First-principles data

PBE gives a (010) slab of orthorhombic Sc3CoC4 in Immm (film 10.7 angstroms in thickness) (remark: doubtful: it includes the strain energy of another functional's geometry) a surface formation energy of 2.3 J m⁻².
PBEsol predicts that substitutional tungsten on the gallium site in α-gallium nitride (+0.75% biaxial strain in the (0001) plane, 1/18 doping) (remark: doubtful: it includes the strain energy of another functional's geometry) has a substitution energy E_sub of 4.1 eV.
PBEsol predicts that a neutral N vacancy (site 6 of 6) in HfZr2N3 in Cm (36-atom cell, from the pure elements) has an E_form of 3.6 eV.
rSCAN predicts that a two-dimensional crystal of CdPO3 has an electron affinity χ of 5.8 eV.
PET-OMat-S (machine-learned potential) predicts that a neutral Zr vacancy (site 1 of 3) in Zr6AlSiC4 in P-6m2 (36-atom cell, from the pure elements) has an E_form of 5.4 eV.
r2SCAN predicts that substitutional yttrium on the zirconium site in tetragonal ZrNbO4 in P-4m2 (site fraction 1/4) has a DOS near EF (about ±0.4 eV) of 0.388 states/eV per atom.
HSE06 predicts that a neutral Ca vacancy in CaFCl in P63/mmc (24-atom cell) has a calculated width of the largest electronic gap close to EF of 6.777 eV, a calculated energy separation between the highest filled and lowest empty states of 0.000 eV, a total magnetic moment per cell of 2 Bohr magnetons and a max. atomic spin moment ms of 0.247 Bohr magnetons.
WC gives a (110) slab of B2 MgSc (film 12.6 angstroms in thickness) (remark: doubtful: it includes the strain energy of another functional's geometry) a surface formation energy of 1.2 J m⁻².
MACE-MPA-0+D3(BJ) (machine-learned potential) predicts that a neutral indium-on-gallium antisite in triclinic In3GaP4 in P1 (32-atom supercell, elemental reference states) has an E_form of 0.4 eV.
PBEsol gives Mg substituting for Al (site 3 of 5) in InAl5N6 in P3m1 (1 in 20) (remark: doubtful) a substitution energy E_sub of 3.1 eV.
HSE06@PBE predicts that a two-dimensional crystal of monoclinic HfPtS2Se2 in Pm (thickness 1 layer) has a calculated minimum vertical band gap of 1.699 eV.
PET-OMat-S (machine-learned potential) predicts that orthorhombic RuIr2NiSi8 in Cmmm has a bulk modulus B0 of 165 GPa.
MS2 gives a (010) slab of SiCO4 (thickness ≈ 8 Å, indices referred to the ordered cell) an electron affinity χ of 2.6 eV.
LDA predicts that a neutral silicon-on-nickel antisite in fluorite-type nickel disilicide (24-atom host supercell) has a DOS near EF (about ±0.4 eV) of 0.284 states/eV per atom.
MACE-MPA-0 (machine-learned potential) predicts that a neutral magnesium-on-zinc antisite (site 4 of 4) in trigonal MgCdZn4O6 in P3m1 (36-atom supercell, elemental reference states) has an E_form of -2.4 eV.
PBE predicts that tetragonal LaY7O8H8 in P4mm has a mean atomic volume of 13 A^3/atom.
PBEsol gives orthorhombic FeCo2Pt in Pmmm a unit-cell parameter a of 2.617 angstrom, a unit-cell parameter b of 3.511 angstrom and a c-axis length of 5.202 angstrom.
PBEsol gives a (100) slab of orthorhombic AgSi4 in Fmmm (film 7.4 angstroms in thickness) a vacuum work function of 4.4 eV.
PBE gives orthorhombic TiNbB2 in Amm2 a mean atomic volume of 11 A^3/atom.
r2SCAN gives a neutral nitrogen vacancy defect in hexagonal HfNbCN in P-6m2 (32-atom supercell, elemental reference states) (remark: doubtful: it includes the strain energy of another functional's geometry) an E_form of 3.2 eV.
PBE predicts that Cu substituting for Ni (site 2 of 2) in Ni2HfTiO6 in R3 (1 in 8) has a substitution energy E_sub of 0.6 eV.
HSE06@PBE predicts that a sheet of WMoS4 in Pm (1 layer) has an electron affinity χ of 3.6 eV.
PBEsol predicts that a neutral zinc vacancy defect in rhombohedral InGaZnO4 (IGZO) in R3m (28-atom supercell, elemental reference states) has an E_form of 6.1 eV.
r2SCAN gives a (110) slab of orthorhombic Ti2ZnSn in Pmmm (film 4.7 angstroms in thickness) a surface formation energy of 1.3 J m⁻².